Calculated properties

Q: What does RPA@r2SCAN give for WP (I41md)?
A: The ΔHf is -0.37 eV atom⁻¹.

Q: What does r2SCAN+SOC give for Nb8In (I4/mmm)?
A: The average volume per atom is 18.5 Å3/atom.

Task: estimate the PET-OMat-S (machine-learned potential) result for N6TaTiZr4 (Amm2).
Answer: average volume per atom 11.5 Å3/atom

Q: What does LAK give for Ta3ReS8 (P-6m2) (+3% biaxial strain in the (0001) plane)?
A: The density of states N(E) averaged over approximately EF ± 0.4 eV is 0.574 states/eV per atom.

Q: What does HSE06 hybrid DFT give for Ca4O10Ti3 (I4/mmm) (P = 20 GPa)?
A: The average volume per atom is 10.7 Å3/atom.

Task: estimate the PET-OMat-S (machine-learned potential) result for GeIrMoRe (F-43m).
Answer: compression modulus 242 GPa

Q: What does rVV10 give for C22H15Br2O6P (P1)?
A: The volumetric mass density is 1.799 g/cm^3, the avg. NN distance rNN is 1.209 Å, the unit-cell edge length a is 7.895 Å, the cell length b is 8.303 Å, the cell length c is 9.481 Å and the d_avg (Br site to first-shell neighbours) is 1.963 Å.

Q: What does TM give for Fe3Ir3Pt (Cmcm)?
A: The total magnetic moment per atom is 0.00 μB per atom.

Q: What does vdW-DF2 give for C20H16Br2 (P-1) (P = 1.5 GPa)?
A: The effective mass of electrons is 1.59 m_e.

Task: estimate the r2SCAN meta-GGA result for BMnW (P4/mbm) (remark: doubtful).
Answer: arithmetic mean of the Voigt and Reuss shear moduli 158.6 GPa, VRH-averaged elastic modulus E 392.3 GPa, single-crystal elastic constant C11 466.4 GPa, single-crystal elastic constant C12 126.6 GPa, single-crystal elastic constant C13 150.9 GPa and single-crystal elastic constant C33 446.0 GPa

Q: What does r2SCAN+D3(BJ) give for phenanthrene (C14H10) (P = 3 GPa)?
A: The longest C bond length in the first coordination shell is 1.443 Å and the change in cell volume is -14.12 %.

As measured, unstrained BaTiO3 (cubic, Pm-3m) has a density of 6.02 g/cm³.
Task: estimate the r2SCAN meta-GGA result for cubic perovskite BTO (-2.4% (001) biaxial strain).
Answer: volumetric mass density 6.248 g/cm^3, avg. NN distance rNN 2.129 Å, shortest O–X distance (X in the first shell) 1.951 Å, longest O bond length in the first coordination shell 2.036 Å and lattice strain perpendicular to the (001) planes 1.841 %

Task: estimate the GGA-PBEsol result for Mn2Pd3Ge (P-3m1) (at 6 GPa).
Answer: density of states N(E) averaged over approximately EF ± 0.2 eV 0.508 states/eV per atom, spin polarization near the Fermi level -27.03 %, single-crystal elastic constant C11 278.8 GPa, single-crystal elastic constant C12 164.8 GPa, single-crystal elastic constant C13 127.7 GPa and single-crystal elastic constant C33 320.0 GPa

Task: estimate the PET-OMat-S+D3(BJ) (machine-learned potential) result for Ba2SrCaS4 (Cmmm).
Answer: average volume per atom 29.0 Å3/atom

Q: What does HSE06 hybrid DFT give for Na3CrH6 (C2/m) (-1% biaxial strain in the (001) plane)?
A: The longest Na bond length in the first coordination shell is 2.436 Å and the lattice strain perpendicular to the (001) planes is 0.697 %.

Task: estimate the rVV10 result for IPPbSr (Pmm2).
Answer: ΔHf -0.73 eV atom⁻¹

Task: estimate the HSE06+D3 result for Se3TeZr2 (C2/m) (uniaxial [010] strain of +0.5%).
Answer: unit-cell edge length a 14.60 Å, cell length b 3.854 Å, cell length c 13.21 Å, volumetric mass density 5.487 g/cm^3, avg. NN distance rNN 2.703 Å and shortest Te–X distance (X in the first shell) 2.894 Å

Task: estimate the r2SCAN meta-GGA result for La3Co7Pd2 (R-3m) (on the lattice of La3Ir7Pd2).
Answer: total magnetic moment per atom 0.81 μB per atom

Task: estimate the SCAN result for AlN4Sc2Y (C2/m) (-1% (010) biaxial strain).
Answer: effective mass of electrons 0.31 m_e

Task: estimate the SevenNet-0 (machine-learned potential) result for As2BaCaMnO2Zn2 (I4mm).
Answer: compression modulus 58 GPa

Q: What does r2SCAN meta-GGA give for Cd3S3TeZn (P3m1) (under uniaxial strain of +2% in the [11-20] direction, other dimensions fixed)?
A: The energy relative to the unstrained structure is 1.983 meV per atom and the tension-positive uniaxial stress is 1.474 GPa.

Q: What does rSCAN give for CoAuAl (F-43m) (remark: not the ground state)?
A: The density of states N(E) averaged over approximately EF ± 0.2 eV is 0.860 states/eV per atom, the Fermi velocity averaged over the Fermi surface is 3.908 10⁵ m/s, the spin polarization near the Fermi level is -57.60 % and the largest local magnetic moment (spin contribution) is 1.943 μB.

Task: estimate the WC result for Fe5Ni6Pd (Immm).
Answer: total magnetic moment per atom 1.48 μB per atom

Q: What does DFT-LDA give for Br2Cl4K2Mn (I4/mmm) (under uniaxial strain of +2.4% in the [001] direction, other dimensions fixed)?
A: The effective mass of electrons is 0.69 m_e.